DFT results

MgSc4AgZn2 in R-3m, (11-20) surface, 9.6 Å film by DFT-HSE06 → work function 3.9 eV
monoclinic BaScAgSe3 in P21/m, monoclinic by DFT-HSE06 → mean distance from Ag to its 6 nearest neighbours 2.749 Å
tetragonal Zr2Pd9Al in P4/mmm, tetragonal, Sc_Zr center, substitution level 1/4 by r2SCAN+SOC → density of states within about 0.4 eV of the Fermi level 0.414 states/eV per atom
tetragonal SnGe in P-4m2, tetragonal, As_Ge center (next to 2 Ge and 2 Sn), substitution level 1/16 by BEEF-vdW → density of states within about 0.4 eV of the Fermi level 0.174 states/eV per atom
(110)-oriented cubic RuRhAl2 surface in Fm-3m, cubic, 10.5 Å slab by DFT-PBEsol (remark: doubtful) → density of states within about 0.2 eV of the Fermi level 0.483 states/eV per atom
rhombohedral La2Rh3Au in R-3m, rhombohedral, neutral v_Au center, 24 atoms per supercell by DFT-PBEsol → density of states within about 0.4 eV of the Fermi level 0.704 states/eV per atom
orthorhombic Li2ScInTe4 in Fdd2, orthorhombic by PET-OMAD-S (machine-learned potential) → transverse speed of sound in a polycrystal 1.849 km/s, elastic Debye temperature 208.6 K
orthorhombic TiWO4 in Pnc2, orthorhombic by SCAN (remark: doubtful: it includes the strain energy of another functional's geometry) → energy of formation -2.6 eV per atom
monoclinic Na3Li2RuO4 in C2, monoclinic by SCAN+rVV10 → largest spin moment on one atom 2.231 μB
monoclinic TeAsI in P21/m, monoclinic, neutral v_As center, 24 atoms per supercell by HSE06+D3(BJ) (remark: doubtful) → net spin moment of the cell 0.000 μB, largest spin moment on one atom 0.004 μB
Pb2CdS3 in Imm2 by PET-MAD-S 1.6 (machine-learned potential) (remark: without LO-TO splitting) → top optical phonon 274 cm⁻¹
(100)-oriented tetragonal NbPd2 surface in I4/mmm, tetragonal, 5.0 Å slab by DFT-PBEsol → work function 4.5 eV
tetragonal Ru2PtNiAl4 in P4/mmm, tetragonal by DFT-r2SCAN → lattice constant a 3.014 Å, lattice constant c 11.58 Å
tetragonal HfNi2Si2 in I4/mmm, tetragonal, In_Si center, substitution level 1/10 by DFT-r2SCAN → substitution energy 2.5 eV
tetragonal MgPt5Pd2 in I4/mmm, tetragonal by r2SCAN+SOC (remark: doubtful: it includes the strain energy of another functional's geometry) → energy of formation -0.3 eV per atom
trigonal Na2TiF6 in P-31m, trigonal by PBEsol+U → calculated band gap 5.2 eV
K3BP2 in C2/c, (110) surface, 18.5 Å film by DFT (LDA) → ionization potential 3.1 eV
elpasolite K2NaCrF6 by N12 → net moment 0.3 μB per atom
orthorhombic Rb2TeSe2 in Cmc21, orthorhombic by MS0 (remark: doubtful) → mean electron mass 0.47 electron masses
trigonal Ba2In6Sn in P-3m1, trigonal by DFT-r2SCAN → lattice constant a 6.863 Å, lattice constant c 6.690 Å, density 6.586 g/cm³, mean distance to the nearest neighbour 3.168 Å, shortest distance between two atoms 3.004 Å
(10-10)-oriented trigonal YSc2S3 surface in P-3m1, trigonal, 12.9 Å slab by DFT-r2SCAN → mean distance to the nearest neighbour 2.568 Å, distance between the film's outermost nuclei 11.91 Å, shortest distance between two atoms 2.448 Å
hexagonal TiTaAlC in P-6m2, hexagonal, neutral Ta_Al center (next to 6 Al and 6 Ta), 32 atoms per supercell by DFT-HSE06 → density of states within about 0.4 eV of the Fermi level 0.303 states/eV per atom
(110)-oriented tetragonal TaW2Mo surface in P4mm, tetragonal, 4.5 Å slab by HSE12s → work function 4.6 eV
orthorhombic Ga2S3 in Cmc21, orthorhombic, free-standing 2D crystal, 2 layers thick by DFT (LDA) → ionization potential 6.8 eV